Computed values

Calculations on hexagonal Ga₃NO₃ (space group P6₃/m, no. 176) with PBEsol yield a lattice constant a of 8.242 Å, a lattice constant c of 3.109 Å, a density of 4.924 g/cm³, a mean distance to the nearest neighbour of 1.854 Å and a shortest distance between two atoms of 1.828 Å.
Calculations on orthorhombic PtPdGe₂ (0 1 0) (space group Pmc2₁, no. 26) (18.4 Å thick film) with PBEsol yield a work function of 4.8 eV.
With LDA, we obtain for a neutral As-on-P antisite (site 3 of 3) in a sheet of AsP (36-atom supercell, P-rich conditions) a defect formation energy of -0.3 eV.
Calculations on rhombohedral Na₂TaNbO₆ (space group R3, no. 146) with SevenNet-l3i5 (machine-learned potential) yield a shear modulus (Hill average) of 51.73 GPa, a Young's modulus (Hill average) of 134.0 GPa, an elastic constant C11 of 198.2 GPa, an elastic constant C12 of 71.26 GPa, an elastic constant C13 of 66.16 GPa and an elastic constant C33 of 179.4 GPa.
Calculations on trigonal ordered Al₀.₈₇₅In₀.₁₂₅N (space group P3m1, no. 156) with PET-OMat-S (machine-learned potential) yield a volume of 11 Å³/atom.
Calculations on Cu3Au-type Cu₃Pt (1 1 1) (4.3 Å thick film) with RPBE (remark: doubtful) yield a density of states within about 0.2 eV of the Fermi level of 0.454 states/eV per atom.
With rev-vdW-DF2, we obtain for ZrNbMo4S12 (space group Cm) (remark: doubtful: it includes the strain energy of another functional's geometry) an energy of formation of -1.1 eV/atom.
Calculations on L11 NiCu (space group R-3m) with MEAM (force field) yield a volume of 11 Å³/atom.
With PBE, we obtain for hexagonal EuGe₂ (112̄0) (space group P6/mmm, no. 191) (8.8 Å thick film) a largest spin moment on one atom of 6.571 μB.
Calculations on Sr substituting for K (6-fold site) in K3GaO3 (space group C2/m) (1 in 12) with PBE+D3(BJ) yield a theoretical widest gap near the Fermi level of 2.438 eV and a theoretical gap between filled and empty levels of 0.000 eV.
With PBE, we obtain for rhombohedral ordered InP₀.₅As₀.₅ (112̄0) (space group R3̄m, no. 166) (3.9 Å thick film) (remark: doubtful: it includes the strain energy of another functional's geometry) a surface energy of 0.4 J/m2.
With HSE06@PBE, we obtain for the (11-20) surface of alpha-GeTe (space group R3m) (12.5 Å film) a theoretical smallest direct gap of 1.048 eV.
Calculations on rhombohedral SnGeSeTe (space group R3m, no. 160) with HSE06 yield a theoretical widest gap near the Fermi level of 0.733 eV and a theoretical gap between filled and empty levels of 0.733 eV.
Calculations on trigonal Cd₂HgS₂Se (112̄0) (space group P3m1, no. 156) (8.5 Å thick film) with PET-OMat-S (machine-learned potential) yield a surface energy of 0.2 J/m2.
With LDA, we obtain for a two-dimensional (2D) nanosheet of 3R-MoS₂ (2-layer slab) (remark: doubtful) an electron affinity of 4.3 eV. In experiments on MoS2 (P63/mmc), the electron affinity is 4 eV.
With MACE-MPA-0 (machine-learned potential), we obtain for LiAgFeNi3O8 (space group R3m) (remark: doubtful: the cell and its end members may not have kept one structure) an energy of mixing from Li2FeNi3O8 and Ag2FeNi3O8 in the R-3m structure of 20.34 meV/atom.
Calculations on Cl substituting for S (next to 3 Mo) in hexagonal TaMoS₄ (space group P6̄m2, no. 187) (with 25% chlorine) with PBEsol yield a density of states within about 0.4 eV of the Fermi level of 0.696 states/eV per atom.
Calculations on eta2-AlCu (1 0 0) (15.9 Å thick film) with revPBE yield a work function of 3.9 eV.
Calculations on TiW3Cu4 (space group I4mm) with PET-MAD-S 1.6 (machine-learned potential) yield a shear modulus (Hill average) of 63.70 GPa, a Young's modulus (Hill average) of 170.7 GPa, a highest zone-centre vibration of the computed cell of 261.8 cm⁻¹ and an energy of mixing from TiCu and WCu in the P4/nmm structure of 21.88 meV/atom.
With MACE-MPA-0 (machine-learned potential), we obtain for WC-type NbN (112̄0) (space group P6̄m2, no. 187) (7.3 Å thick film) a surface energy of 2.4 J/m2.
With r²SCAN, we obtain for In substituting for Zn in Mg3ZnS4 (space group P-6m2) (1 in 4) (remark: doubtful: it includes the strain energy of another functional's geometry) a substitution energy of 1.1 eV.
Calculations on rhombohedral KLiBi₂O₆ (space group R32, no. 155) with vdW-DF yield a volume of 15 Å³/atom.
With revPBE, we obtain for orthorhombic HfVO₄ (0 1 0) (space group Cmmm, no. 65) (13.3 Å thick film) a work function of 5.0 eV.
Calculations on a neutral H interstitial defect in trigonal ordered MoS₀.₂₅Se₁.₇₅ (space group P3m1, no. 156) (36-atom cell, chemical potentials of the pure elements) with PBE+D3(BJ) yield a defect formation energy of 1.0 eV.